Simulation summary

bare MgO(100), etch step CCl4(g) → CCl3 (on 2 Mg) + Cl (on 2 Mg), where the CCl3 is held only through its Cl, with no bond from its C to the surface (CCl4 breaking its C-Cl bond), 1.41 nm² cell | r2SCAN+rVV10 (remark: the saddle may be that of another motion) | zero-point energy correction to the barrier relative to the adsorbed reactant -0.07 eV | ΔZPE (separated reactants → TS) -0.05 eV